{"formula": "α-In2Se3-type monolayer of Al2Se3 at the transition state of uniform reversal with its dipole like the polar form's", "case": "polar phase with the 4-fold metal lower and the 6-fold metal upper, field D/ε0 out of plane, upward positive, no ionic relaxation", "xc": "r2SCAN+rVV10", "remark": "not checked against measurements", "energy relative to its polar form at 2 V/nm [meV per 5-atom cell]": 118.95}